| Formula | Symmetry | Case | Method | Remark | Result |
|---|---|---|---|---|---|
| orthorhombic C<sub>3</sub>TaZr<sub>2</sub> | Immm | - | r²SCAN | - | shear modulus 201 GPa; Young's modulus 482 GPa |
| trigonal Al<sub>3</sub>La<sub>2</sub>O<sub>9</sub>Sr(10-12) surface | P-3m1 | - | r²SCAN | - | surface energy 1.39 J/m² |
| cubic AlIn<sub>7</sub>Sb<sub>8</sub>(110) surface | F-43m | - | RPBE | relaxed again to a volume 9% larger than its try's | adsorption energy of H by RPBE 0.54 eV |
| trigonal AlBe<sub>2</sub>Ir<sub>3</sub>(20-21) surface | P-3m1 | - | r²SCAN | - | work function 4.51 eV |
| tetragonal AlCo<sub>5</sub>Te<sub>2</sub> | I4/mmm | - | r²SCAN | - | density 6.82 g/cm³; energy above competing phases 143 meV/atom; cohesive energy 4.02 eV/atom; states at Fermi level 0.59 per eV per atom |
| triclinic AgNaNi<sub>2</sub>O<sub>8</sub>V<sub>2</sub> | P-1 | - | r2SCAN+U+rVV10 | - | volume 13.3 Å³ per atom |
| orthorhombic AgBa<sub>2</sub>F<sub>2</sub>LiTe<sub>2</sub> | Pccm | - | r²SCAN | - | volume 24.9 Å³ per atom |
| beta-hafnium molybdate | - | - | r²SCAN | - | net moment 0.00 μB per atom |
| Ge2TeO6 | P31m | (10-11) surface | r2SCAN+D4 | - | surface energy 0.79 J/m² |
| Ni12Zn9Sn2Ge | Cm | - | r²SCAN | - | net moment 0.00 μB per atom |
| tetragonal Ba<sub>2</sub>MoO<sub>8</sub>W | I-4 | - | r²SCAN | - | net moment 0.00 μB per atom |
| delta-tungsten mononitride(10-11) surface | P-6m2 | - | r²SCAN | - | surface energy 1.57 J/m² |
| triclinic C<sub>11</sub>Ta<sub>9</sub>Zr<sub>4</sub> | P-1 | - | r²SCAN | - | theoretical band gap 0.00 eV |
| Bi2GeO5 | Cmc21 | put: donor, on: anion, density: saturated, kelvin: 300, level: hse06-edges | py-sc-fermi, on r2SCAN's energies with HSE06's band edges | - | log10 of the free electrons per cm³ at 300 K 0.40; log10 of the dissolved donor atoms per cm³ 18.6; Fermi level at 300 K, below the conduction-band bottom 1.11 eV |
| cubic Ba<sub>2</sub>HfO<sub>6</sub>Ti | Fm-3m | - | DD-r2SCANH with spin-orbit coupling | - | excess of the least direct gap over the band gap by DD-r2SCANH 0.00 eV |
| orthorhombic AsNi<sub>3</sub> | Cmcm | - | r²SCAN | the magnetic order is undecided | net moment 0.06 μB per atom |